Calculated properties

At the r2SCAN+rVV10 level, Ti2Pt2GeSi (space group R3m) shows a ΔHf of -1.01 eV/atom.

According to HSE06, Cu2HgPbSe4 (space group I-42m) has a ΔHf of -0.30 eV/atom.

At the PBEsol level, PbSi3Ge8 (space group P1) shows a ΔHf of 0.08 eV/atom.

At the PET-OMat-S (machine-learned potential) level, InB4AsSb4 (space group R3m) shows a ΔHf of 0.34 eV/atom.

According to MACE-MPA-0 (machine-learned potential), RbCuSe (space group I4/mmm) has a ΔHf of -0.65 eV/atom.

At the LDA level, Al2AsSb (space group P-4m2) shows a ΔHf of -0.28 eV/atom.

According to PBEsol, RuRh2Ga3 (space group P4/mmm) has a ΔHf of -0.61 eV/atom.

At the PBEsol level, Cu2SiS3 (space group Imm2) shows a ΔHf of -0.49 eV/atom.

At the PBEsol level, NiGeO3 (space group R-3) shows a ΔHf of -1.29 eV/atom.

At the LDA level, ZrW (space group Fd-3m) shows a ΔHf of 0.09 eV/atom.

According to PBEsol, Ti6HfSiC4 (space group P-6m2) has a ΔHf of -0.80 eV/atom.

At the optB88-vdW level, InGa2B2Bi5 (space group R3m) (remark: doubtful: it includes the strain energy of another functional's geometry) shows a ΔHf of 0.48 eV/atom.

At the r²SCAN level, Hf3Zn2Ga (space group P-3m1) shows a ΔHf of -0.28 eV/atom.

According to SevenNet-l3i5 (machine-learned potential), CdSnSeO6 (space group P312) has a ΔHf of -1.02 eV/atom.

According to r2SCAN+D3(BJ)+SOC, Cd2HgZnTeSe2S (space group Pm) has a ΔHf of -0.59 eV/atom.

According to RPA@r2SCAN, LiScTe2 (space group P3m1) (remark: doubtful: it includes the strain energy of another functional's geometry) has a ΔHf of -1.33 eV/atom.

According to r²SCAN, V2W2CN3 (space group Pmm2) has a ΔHf of -0.61 eV/atom.

According to SOGGA, KPH2 (space group Imm2) has a ΔHf of -0.24 eV/atom.

At the LDA level, Ti3WIr2 (space group P4/mmm) (remark: doubtful: it includes the strain energy of another functional's geometry) shows a ΔHf of -0.64 eV/atom.

At the LAK level, PdAuZn (space group I4mm) shows a ΔHf of -0.34 eV/atom.

At the rev-vdW-DF2 level, CdHg2ZnTe3S (space group Cm) shows a ΔHf of -0.28 eV/atom.

According to PBEsol, SnGe2SiO8 (space group P-4) has a ΔHf of -1.86 eV/atom.

At the rVV10 level, Zn2Al2S2Se3 (space group P-3m1) shows a ΔHf of -0.79 eV/atom.

At the WC level, MgCd4Se5 (space group I-4m2) shows a ΔHf of -0.69 eV/atom.